Computed values

Q: What does optB88-vdW give for a neutral Se vacancy (next to 3 Cr and 1 Cu) in CuCr5Se8 (I-4m2) (28-atom cell, from the pure elements) (remark: doubtful: it includes the strain energy of another functional's geometry)?
A: The E<sub>f</sub> is 2.7 eV.

Q: What does r2SCAN give for a neutral Ga vacancy (next to 4 P) in monoclinic InGa<sub>3</sub>P<sub>3</sub>Sb (Pm) (32-atom cell, chemical potentials of the pure elements)?
A: The E<sub>f</sub> is 3.9 eV.